DFT results

Formula & Space group & Functional & Result \\
\hline
BiTi₂TaO₈ & C2/m & r2SCAN & hydrostatic bulk modulus 74.2 GPa \\
La₈Sc₂In & C2/m & r2SCAN & log moment slope with log volume 3.75; hydrostatic bulk modulus 29.7 GPa \\
Ba₂CePoO₆ & R-3 & r2SCAN & distance to the next conduction band 0.24 eV; hole mass 1.0 m_e; hole density of states mass 2.2 m_e; effective density of valence states at 300 K 8.4e+19 per cm³; distance to the next valence band 1.50 eV \\
VCrPt₁₄ & P4/mmm & r2SCAN & sizes of spin moments (with spin-orbit coupling, V) 1.13 μB; sizes of spin moments (with spin-orbit coupling, Cr) 3.01 μB \\
Y3Mg3ZnAl2 & P-62m & r2SCAN & energy of formation -0.37 eV per atom \\
Ba₂Ag₃Ga₄Sn & P-4m2 & r2SCAN & energy of formation -0.36 eV per atom \\
Rb₂GdYO₄ & P-3m1 & r2SCAN & electron mass (in the ab plane) 0.68 m_e; electron mass (along c) 0.96 m_e \\
Nb6MnGa & Pm-3 & r2SCAN & Curie temperature 668 K; mean field temperature 806 K; Curie Weiss temperature 806 K; magnon bandwidth 173 meV \\
LaCoIr & C2/m & r2SCAN & states at the Fermi level 0.47 per eV per atom \\
C₁₄H₁₂BNO₈ & P-1 & r2SCAN+rVV10 & distance to the next valence band 0.02 eV \\
K₂CuP₂O₇ & P-42₁m & HSE06 & sizes of the largest moments within atomic spheres (Cu) 0.77 μB \\
KCuUS₄ & P-1 & r2SCAN & hole mass (at 10° from the normal to the ab plane) 4.1 m_e; hole mass (at 14° from a) 9.0 m_e; hole mass (at 16° from the normal to the ac plane) 32 m_e \\
Ca2Sc2Sb2P & I4/mmm & r2SCAN+rVV10 & shear modulus 33.9 GPa; Young's modulus 84.9 GPa; Poisson ratio 0.25; density 3.90 g/cm³; hydrostatic bulk modulus 57.4 GPa; universal anisotropy index 1.4 \\
LaBiO3 & C2/c & r2SCAN & hole mass (at 8° from [101]) 3.3 m_e; hole mass (at 10° from [10−1]) 8.2 m_e; hole mass (along b) 10 m_e \\
Cu2GeTe3 & Fdd2 & r2SCAN+rVV10 & states at Fermi level with spin-orbit coupling 0.10 per eV per atom \\
YAlCO & R-3m & r2SCAN & electron mass (in the ab plane) 0.30 m_e; electron mass (along c) 3.5 m_e \\